Calculated properties

LDA predicts that BaSrHfTiO6 (space group Pmm2) (-4.5% biaxial strain in the (001) plane) has a distance from Hf to its farthest first-shell neighbor of 2.324 Å and a lattice strain Δd/d$_{0}$ of the (001) planes of 6.435 %.
PBEsol gives ordered Hf$_{0.5}$Ti$_{0.5}$Ge (space group Pmma) (biaxially strained by +3% in the (001) plane) a distance from Hf to its farthest first-shell neighbor of 2.993 Å and a lattice strain Δd/d$_{0}$ of the (001) planes of -4.341 %.
PBE gives HfWO$_{4}$ (space group P2$_{1}$) (biaxially strained by -1.5% in the (001) plane) a distance from Hf to its farthest first-shell neighbor of 2.285 Å and a lattice strain Δd/d$_{0}$ of the (001) planes of 2.070 %.
PBE gives Hf2ZrTiO8 (space group Pmm2) (-1.5% uniaxial strain along [100]) a distance from Hf to its farthest first-shell neighbor of 2.167 Å and a strain averaged over the two transverse directions of 0.523 %.
PBE gives orthorhombic lead hafnate (space group Pbam) (uniaxially strained by +1% along [010]) a distance from Hf to its farthest first-shell neighbor of 2.184 Å and a strain averaged over the two transverse directions of -0.298 %.
r2SCAN predicts that HfSnS3O (space group Cm) (+3.6% uniaxial strain along [010]) has a distance from Hf to its farthest first-shell neighbor of 2.197 Å and a strain averaged over the two transverse directions of -0.671 %.
PBE gives Hf$_{3}$TiVN$_{5}$ (space group Imm2) (uniaxially strained by -1% along [010]) (remark: doubtful) a distance from Hf to its farthest first-shell neighbor of 2.269 Å and a strain averaged over the two transverse directions of 0.200 %.
PBEsol predicts that HfTi$_{5}$N$_{6}$ (space group P2/m) (biaxially strained by -3.6% in the (001) plane) has a distance from Hf to its farthest first-shell neighbor of 2.156 Å and a lattice strain Δd/d$_{0}$ of the (001) planes of 2.797 %.
PBEsol predicts that HfTiN (space group Cmmm) (biaxially strained by +1.5% in the (001) plane) has a distance from Hf to its farthest first-shell neighbor of 2.221 Å and a lattice strain Δd/d$_{0}$ of the (001) planes of -0.719 %.
PBE gives ordered Hf$_{0.25}$Zr$_{0.75}$O$_{2}$ (space group Amm2) (biaxially strained by -1.5% in the (001) plane) a distance from Hf to its farthest first-shell neighbor of 2.052 Å and a lattice strain Δd/d$_{0}$ of the (001) planes of 0.701 %.
r2SCAN predicts that HfZr$_{2}$TiSi$_{4}$ (space group Pmm2) (at 12 gigapascals) has a distance from Hf to its farthest first-shell neighbor of 2.907 Å and a dilatation ΔV/V of -9.608 %.
PBEsol predicts that BaHf$_{2}$O$_{5}$ (space group C2/m) (remark: doubtful) has a distance from Hf to its farthest first-shell neighbor of 2.353 Å.
PBE gives HfZrTi$_{2}$O$_{8}$ (space group C2/m) (uniaxially strained by -1.5% along [001]) a distance from Hf to its farthest first-shell neighbor of 2.105 Å and a strain averaged over the two transverse directions of 0.537 %.
PBEsol gives ordered Hf$_{0.75}$Zr$_{0.25}$ (space group Pmm2) a distance from Hf to its farthest first-shell neighbor of 3.178 Å.
r2SCAN predicts that Hf2WVO8 (space group Cmmm) (+2% biaxial strain in the (100) plane) has a distance from Hf to its farthest first-shell neighbor of 2.147 Å and a lattice strain Δd/d$_{0}$ of the (100) planes of -0.722 %.
r2SCAN predicts that HfNb$_{3}$N$_{4}$ (space group Imm2) has a distance from Hf to its farthest first-shell neighbor of 2.241 Å.